At the r2SCAN+U level, VFeCoO$_5$ (space group Pnma) shows a largest altermagnetic splitting of 0.15 eV, a mean altermagnetic splitting of 0.018 eV and a lead of the best altermagnetic order over the best other of 8.1 meV per magnetic atom.
According to r2SCAN+U+rVV10, MnMgCl$_4$ (space group Fdd2) has a largest altermagnetic splitting of 0.36 eV, a mean altermagnetic splitting of 0.060 eV and a lead of the best altermagnetic order over the best other of 3.1 meV per magnetic atom.
At the r²SCAN level, Mn$_2$CuK$_3$Te$_4$ (space group Cm) shows a largest altermagnetic splitting of 0.42 eV, a mean altermagnetic splitting of 0.078 eV and a lead of the best altermagnetic order over the best other of 0.3 meV per magnetic atom.
According to r2SCAN+U, Ni$_2$CuO$_3$ (space group C2) has a largest altermagnetic splitting of 0.36 eV, a mean altermagnetic splitting of 0.105 eV and a lead of the best altermagnetic order over the best other of 8.0 meV per magnetic atom.
At the r2SCAN+U level, FeMnO$_3$ (space group C2) shows a largest altermagnetic splitting of 0.19 eV, a mean altermagnetic splitting of 0.051 eV and a lead of the best altermagnetic order over the best other of 37.8 meV per magnetic atom.
At the r2SCAN+U level, CoRbF$_4$ (space group C2/c) shows a largest altermagnetic splitting of 0.11 eV, a mean altermagnetic splitting of 0.020 eV and a lead of the best altermagnetic order over the best other of 1.9 meV per magnetic atom.
According to r2SCAN+rVV10, Cs2ZnCo2Se4 (cesium zinc cobalt selenide) (space group P4_2/nnm, tetragonal) has a largest altermagnetic splitting of 0.47 eV, a mean altermagnetic splitting of 0.069 eV and a lead of the best altermagnetic order over the best other of 0.0 meV per magnetic atom.
At the r2SCAN+U level, Mn$_2$CaCl$_6$ (space group Pnnm) shows a largest altermagnetic splitting of 0.28 eV, a mean altermagnetic splitting of 0.046 eV and a lead of the best altermagnetic order over the best other of 1.2 meV per magnetic atom.
At the r2SCAN+U level, iron(IV) fluoride (space group Fdd2) shows a largest altermagnetic splitting of 0.33 eV, a mean altermagnetic splitting of 0.045 eV and a lead of the best altermagnetic order over the best other of 4.2 meV per magnetic atom.
According to r²SCAN, Fe$_2$CuNaSe$_3$S (space group Cm) has a largest altermagnetic splitting of 0.33 eV, a mean altermagnetic splitting of 0.079 eV and a lead of the best altermagnetic order over the best other of 1.2 meV per magnetic atom.
At the r2SCAN+U level, NaFeO2 (space group P41212) shows a largest altermagnetic splitting of 0.26 eV, a mean altermagnetic splitting of 0.026 eV and a lead of the best altermagnetic order over the best other of 64.8 meV per magnetic atom.
At the r2SCAN+U level, PdFeLiF$_6$ (space group P-42$_1$m) shows a largest altermagnetic splitting of 0.28 eV, a mean altermagnetic splitting of 0.072 eV and a lead of the best altermagnetic order over the best other of 6.5 meV per magnetic atom.
According to r2SCAN+U, MnSnO3 (space group R3c) has a largest altermagnetic splitting of 0.14 eV, a mean altermagnetic splitting of 0.033 eV and a lead of the best altermagnetic order over the best other of 4.5 meV per magnetic atom.
According to r²SCAN, CrTh2VS6 (space group P21/c) has a largest altermagnetic splitting of 0.23 eV, a mean altermagnetic splitting of 0.033 eV and a lead of the best altermagnetic order over the best other of 0.3 meV per magnetic atom.
According to r2SCAN+U, CoICl (space group I2$_1$2$_1$2$_1$) has a largest altermagnetic splitting of 0.44 eV, a mean altermagnetic splitting of 0.062 eV and a lead of the best altermagnetic order over the best other of 5.3 meV per magnetic atom.
At the r2SCAN+U level, Mn2OF2 (space group Cc) shows a largest altermagnetic splitting of 0.34 eV, a mean altermagnetic splitting of 0.098 eV and a lead of the best altermagnetic order over the best other of 8.9 meV per magnetic atom.
According to r2SCAN+U, Fe$_3$O$_2$F$_5$ (space group C2) has a largest altermagnetic splitting of 0.30 eV, a mean altermagnetic splitting of 0.056 eV and a lead of the best altermagnetic order over the best other of 19.8 meV per magnetic atom.
According to r²SCAN, CoGeN$_2$ (space group Pna2$_1$) has a largest altermagnetic splitting of 0.08 eV, a mean altermagnetic splitting of 0.013 eV and a lead of the best altermagnetic order over the best other of 6.7 meV per magnetic atom.
According to r²SCAN, CuMn$_2$LiAs$_2$ (space group P4$_2$22) has a largest altermagnetic splitting of 0.42 eV, a mean altermagnetic splitting of 0.069 eV and a lead of the best altermagnetic order over the best other of 19.1 meV per magnetic atom.
According to r²SCAN, PdFe$_3$Y$_4$O$_{12}$ (space group P2$_1$/c) has a largest altermagnetic splitting of 0.46 eV, a mean altermagnetic splitting of 0.155 eV and a lead of the best altermagnetic order over the best other of 14.8 meV per magnetic atom.
According to r2SCAN+U, cobalt(II) tellurite (space group Pnma) has a largest altermagnetic splitting of 0.14 eV, a mean altermagnetic splitting of 0.024 eV and a lead of the best altermagnetic order over the best other of 0.3 meV per magnetic atom.
According to r2SCAN+U, double perovskite FeMnLa$_2$O$_6$ (space group P2$_1$/c) has a largest altermagnetic splitting of 0.14 eV, a mean altermagnetic splitting of 0.054 eV and a lead of the best altermagnetic order over the best other of 3.3 meV per magnetic atom.
According to r²SCAN, Mn$_2$RbSbS (space group I4mm) has a largest altermagnetic splitting of 0.65 eV, a mean altermagnetic splitting of 0.294 eV and a lead of the best altermagnetic order over the best other of 1.5 meV per magnetic atom.
According to r²SCAN, Cu$_3$Ba$_4$TlO$_8$ (space group P4/mnc) has a largest altermagnetic splitting of 0.12 eV, a mean altermagnetic splitting of 0.014 eV and a lead of the best altermagnetic order over the best other of 9.7 meV per magnetic atom.
According to r²SCAN, KFeC$_2$N$_4$ (space group I-42d) has a largest altermagnetic splitting of 0.09 eV and a lead of the best altermagnetic order over the best other of 88.7 meV per magnetic atom.
At the r2SCAN+U level, CoFeO$_5$As (space group C2/c) shows a largest altermagnetic splitting of 0.49 eV, a mean altermagnetic splitting of 0.070 eV and a lead of the best altermagnetic order over the best other of 50.4 meV per magnetic atom.
According to r2SCAN+U, FeO$_2$H$_2$F (space group Cc) has a largest altermagnetic splitting of 0.39 eV, a mean altermagnetic splitting of 0.061 eV and a lead of the best altermagnetic order over the best other of 52.9 meV per magnetic atom.
At the r2SCAN+rVV10 level, OsO$_2$F (space group C2) shows a largest altermagnetic splitting of 0.29 eV, a mean altermagnetic splitting of 0.062 eV and a lead of the best altermagnetic order over the best other of 79.7 meV per magnetic atom.